DFT results

We ran DFT-r2SCAN on ZnPd6Ni (P4/mmm, #123) and found that its log-log slope of magnetic moment versus volume is 1.94 and its bulk modulus (K) is 175 GPa. We ran DFT-r2SCAN on NbSr3O6 (P2_1/c, #14) and found that its average Bader volume of Sr is 16.8 Å3, its average Bader volume of Nb is 8.9 Å3 and its average Bader volume of O is 15.5 Å3. When Am3Bi (P63/mmc) is calculated with r2SCAN+rVV10, the plasma energy ħω_p is 2.65 eV, the rms Fermi velocity ⟨v_F²⟩^(1/2) is 2.98 ×10⁵ m/s, the ρ0λ product is 23.8 ×10⁻¹⁶ Ω m², the smallest intraband plasma frequency is 2.50 eV, the max. plasma freq. is 2.92 eV and the product of bulk resistivity and mean free path (ρ0λ) along the optimal axis is 19.7 ×10⁻¹⁶ Ω m². We ran r2SCAN shifted to the HSE06 gap on Ag2HgIrF8 (P2/m) and found that its computed energy difference ΔE (absorption onset minus band gap) is 0.04 eV, its E_onset (direct absorption, α = 10/μm) is 2.21 eV, its direct optical absorption coefficient α at λ = 589 nm is 3.0 per μm and its photovoltaic efficiency limit of a 0.5 μm film from direct optical transitions is 23.2 %. When La2CoZnSb (P4/mmm) is calculated with r2SCAN+rVV10, the dip position in the reflection spectrum is 510 nm and the reflectance at the dip is 44 %. When Hf4ZrMo (C2/m) is calculated with DFT-r2SCAN, the imaginary part of the interband dielectric function at 3 eV is 16 and the imaginary part of the interband dielectric function at 5 eV is 9.4. When VPd2Te4 (C2/m, #12) is calculated with DFT-r2SCAN, the main component Vzz of the EFG tensor at Pd is -0.52 ×10²¹ V/m², the ηQ(Pd) is 0.28, the Pd quadrupolar coupling constant CQ (absolute value) is 8.36 MHz, the highest zero-field quadrupole resonance frequency of the Pd nuclei is 2.47 MHz, the main component Vzz of the EFG tensor at V is -3.09 ×10²¹ V/m² and the ηQ(V) is 0.64. We ran DFT-r2SCAN on Pd4Lu3 (R-3, #148) and found that its average Bader charge of Lu is 1.65 e and its average Bader charge of Pd is -1.24 e.